Simulation summary

- K2O7Zn6 (P4_2/mnm): DFT (r2SCAN) number of 3p electrons per potassium atom in filled states 6.0, K 3p-band center vs. VBM (occupied states) -12.81 eV, number of 3d electrons per zinc atom in filled states 9.9, Zn 3d-band center vs. VBM (occupied states) -5.19 eV, number of 2p electrons per oxygen atom in filled states 5.4, O 2p-band center vs. VBM (occupied states) -2.97 eV
- BaMnO8S2 (C2/m): r2SCAN+U number of 2p electrons per oxygen atom in filled states 5.0, O 2p-band center vs. VBM (occupied states) -3.94 eV
- Bi3Sc4 (I-43d): r2SCAN+rVV10 number of 3d electrons per scandium atom in filled states 1.9, band center ε_3d − EF of occupied Sc states -1.94 eV, number of 6s electrons per bismuth atom in filled states 1.7, band center ε_6s − EF of occupied Bi states -11.58 eV, number of 6p electrons per bismuth atom in filled states 4.0, band center ε_6p − EF of occupied Bi states -3.18 eV
- CeN3TaZr (P2_1/m): DFT (r2SCAN) number of 5d electrons per cerium atom in filled states 1.8, band center ε_5d − EF of occupied Ce states -3.99 eV, number of 4f electrons per cerium atom in filled states 1.1, band center ε_4f − EF of occupied Ce states -1.42 eV, number of 4d electrons per zirconium atom in filled states 2.4, band center ε_4d − EF of occupied Zr states -3.70 eV
- Ga3Pd2Y (P6/mmm): DFT (r2SCAN) number of 4d electrons per yttrium atom in filled states 1.9, band center ε_4d − EF of occupied Y states -2.37 eV, number of 4d electrons per palladium atom in filled states 9.3, band center ε_4d − EF of occupied Pd states -3.63 eV, number of 4s electrons per gallium atom in filled states 1.0, band center ε_4s − EF of occupied Ga states -7.23 eV
- Ni15Al4Sb (P4/mmm): DFT (r2SCAN) number of 3d electrons per nickel atom in filled states 8.9, band center ε_3d − EF of occupied Ni states -2.05 eV, number of 3p electrons per aluminum atom in filled states 2.4, band center ε_3p − EF of occupied Al states -4.34 eV, number of 5s electrons per antimony atom in filled states 1.6, band center ε_5s − EF of occupied Sb states -10.94 eV
- VPS4 (P-1): r2SCAN+rVV10 number of 3d electrons per vanadium atom in filled states 3.6, V 3d-band center vs. VBM (occupied states) -1.57 eV, number of 3p electrons per phosphorus atom in filled states 2.8, number of 3p electrons per sulfur atom in filled states 4.5, S 3p-band center vs. VBM (occupied states) -3.27 eV
- Al4Au3IrLa2 (P-4m2): DFT (r2SCAN) number of 5d electrons per lanthanum atom in filled states 2.2, band center ε_5d − EF of occupied La states -2.46 eV, number of 4f electrons per lanthanum atom in filled states 0.2, band center ε_4f − EF of occupied La states -1.98 eV, number of 5d electrons per iridium atom in filled states 8.2, band center ε_5d − EF of occupied Ir states -2.63 eV